Simulation summary

## CdSc2SnO6 in R3, on the lattice of MgSc2SnO6
DFT (r2SCAN) results
elastic stiffness c33: 275.1 GPa
elastic stiffness c44: 74.81 GPa
Poisson's ratio (Hill): 0.360
longitudinal wave speed cL in a polycrystal: 7.378 km/s
S-wave velocity of the polycrystalline material: 3.448 km/s
Debye temperature from elastic wave velocities: 511.4 K

## La3CuPbS7 in P63, No. 173
hybrid DFT (HSE06) results
elastic stiffness c33: 41.07 GPa
elastic stiffness c44: 31.01 GPa
Poisson's ratio (Hill): 0.304
longitudinal wave speed cL in a polycrystal: 3.791 km/s
S-wave velocity of the polycrystalline material: 2.012 km/s
Debye temperature from elastic wave velocities: 232.5 K

## Re2CrMn3 in R-3m, No. 166
hybrid DFT (HSE06) results
elastic stiffness c33: 596.5 GPa
elastic stiffness c44: 158.1 GPa
Poisson's ratio (Hill): 0.319
longitudinal wave speed cL in a polycrystal: 6.378 km/s
S-wave velocity of the polycrystalline material: 3.286 km/s
Debye temperature from elastic wave velocities: 483.7 K

## Ca2MnS3 in P-3m1
DFT (r2SCAN) results
remark: not the ground state
elastic stiffness c33: 119.0 GPa
elastic stiffness c44: 43.31 GPa
maximum site-projected spin moment: 4.380 μB
Poisson's ratio (Hill): 0.257
longitudinal wave speed cL in a polycrystal: 6.357 km/s
S-wave velocity of the polycrystalline material: 3.634 km/s

## BaSrCa2As2O in I4mm, No. 107
DFT (r2SCAN) results
elastic stiffness c33: 86.77 GPa
elastic stiffness c44: 30.18 GPa
Poisson's ratio (Hill): 0.214
longitudinal wave speed cL in a polycrystal: 4.860 km/s
S-wave velocity of the polycrystalline material: 2.930 km/s
Debye temperature from elastic wave velocities: 326.0 K

## Au2AgSn4 in R-3m, No. 166
DFT-PBEsol results
elastic stiffness c33: 119.7 GPa
elastic stiffness c44: 19.77 GPa
Poisson's ratio (Hill): 0.406
longitudinal wave speed cL in a polycrystal: 3.209 km/s
S-wave velocity of the polycrystalline material: 1.278 km/s
Debye temperature from elastic wave velocities: 150.5 K

## Sc2Rh4PbAl in P4/mmm, No. 123
DFT-PBEsol results
elastic stiffness c33: 236.1 GPa
elastic stiffness c44: 87.42 GPa
Poisson's ratio (Hill): 0.299
longitudinal wave speed cL in a polycrystal: 5.322 km/s
S-wave velocity of the polycrystalline material: 2.851 km/s
Debye temperature from elastic wave velocities: 378.7 K

## CaPt2AlGa in P4/nmm, No. 129, with the lattice vectors of CaPt2AlSi
DFT-PBEsol results
elastic stiffness c33: 202.5 GPa
elastic stiffness c44: 39.54 GPa
Poisson's ratio (Hill): 0.393
longitudinal wave speed cL in a polycrystal: 4.258 km/s
S-wave velocity of the polycrystalline material: 1.789 km/s
Debye temperature from elastic wave velocities: 231.2 K

## CdBi2S4 in R-3m
rev-vdW-DF2 results
elastic stiffness c33: 42.37 GPa
elastic stiffness c44: 20.08 GPa
Poisson's ratio (Hill): 0.267
mh* (harmonic average over directions): 0.885 m0

## Ca2MgZnN in P4/mmm
hybrid DFT (HSE06) results
elastic stiffness c33: 108.2 GPa
elastic stiffness c44: 45.09 GPa
Poisson's ratio (Hill): 0.219
longitudinal wave speed cL in a polycrystal: 5.979 km/s
S-wave velocity of the polycrystalline material: 3.588 km/s
Debye temperature from elastic wave velocities: 430.2 K

## Ti2CoPd2Si4 in P-3m1, No. 164, with the lattice vectors of Ti2CoNi2Si4
DFT-PBEsol results
elastic stiffness c33: 320.0 GPa
elastic stiffness c44: 10.65 GPa
Poisson's ratio (Hill): 0.440
longitudinal wave speed cL in a polycrystal: 6.712 km/s
S-wave velocity of the polycrystalline material: 2.198 km/s
Debye temperature from elastic wave velocities: 311.6 K

## ZrSi2 in P6422
DFT-PBEsol results
elastic stiffness c33: 377.4 GPa
elastic stiffness c44: 80.53 GPa
Poisson's ratio (Hill): 0.209
longitudinal wave speed cL in a polycrystal: 7.462 km/s
S-wave velocity of the polycrystalline material: 4.525 km/s
Debye temperature from elastic wave velocities: 587.7 K
experiment: ZrSi2 (Cmcm): Poisson's ratio = 0.22, Debye temperature = 678 K

## RbInBiH in R3m, No. 160
DFT (r2SCAN) results
elastic stiffness c33: 31.38 GPa
elastic stiffness c44: 9.13 GPa
Poisson's ratio (Hill): 0.258
longitudinal wave speed cL in a polycrystal: 2.641 km/s
S-wave velocity of the polycrystalline material: 1.508 km/s
Debye temperature from elastic wave velocities: 156.5 K

## La2O3 in P-3m1, No. 164, with the lattice vectors of Pu2O3
DFT-PBEsol results
elastic stiffness c33: 198.7 GPa
elastic stiffness c44: 93.74 GPa
Poisson's ratio (Hill): 0.361
longitudinal wave speed cL in a polycrystal: 6.151 km/s
S-wave velocity of the polycrystalline material: 2.865 km/s
Debye temperature from elastic wave velocities: 398.4 K
experiment: unstrained La2O3 (P-3m1): Debye temperature = 433 K

## LaRhIn4Si2 in P4/mmm
DFT (r2SCAN) results
elastic stiffness c33: 124.9 GPa
elastic stiffness c44: 43.02 GPa
Poisson's ratio (Hill): 0.345
longitudinal wave speed cL in a polycrystal: 4.127 km/s
S-wave velocity of the polycrystalline material: 2.008 km/s
Debye temperature from elastic wave velocities: 238.9 K

## AgAuZnSiTe4 in I-4, No. 82
DFT (r2SCAN) results
elastic stiffness c33: 69.10 GPa
elastic stiffness c44: 23.93 GPa
Poisson's ratio (Hill): 0.344
longitudinal wave speed cL in a polycrystal: 3.413 km/s
S-wave velocity of the polycrystalline material: 1.664 km/s
Debye temperature from elastic wave velocities: 180.1 K